With r²SCAN+rVV10, we obtain for P63mc BeO(11-20) on Im-3m W(100) (remark: an idealized interface; this method failed its lab check) an inverse areal capacitance of the interface with ions held fixed of -0.6 m²/F and a ΔEOT in the optical (ion-clamped) limit of -0.2 Å.